With PBEsol, we obtain for CoFeSi4 [R-3m, rhombohedral] an average volume per atom of 12.7 Å³ per atom.
Calculations on Ag9InBi2 [P-6m2] with PBE yield a crystallographic density Dx of 9.848 g cm⁻³, an average nearest-neighbour interatomic distance of 2.946 Å, an a-axis length of 3.206 Å, a lattice parameter c of 28.49 Å and a Bi-site bond length averaged over the 12 nearest neighbours of 3.210 Å.
Calculations on Nb2La2O9 [C2/m, monoclinic] with PET-OMat-S (machine-learned potential) yield a lowest zone-center optical phonon frequency (negative if imaginary) of -561.0 cm⁻¹.
Calculations on ordered Sn0.25Si0.25Ge0.5 [P-4m2, tetragonal] (under uniaxial strain of -3% in the [100] direction, other dimensions fixed) with PET-MAD-S 1.6 (machine-learned potential) yield a lowest zone-center optical phonon frequency (negative if imaginary) of 72.31 cm⁻¹.